DFT results

At the r²SCAN level, Sr₁₁LuO₂₄ (Amm2, #38) shows a maximum atom-resolved spin moment of 0.430 μ_B.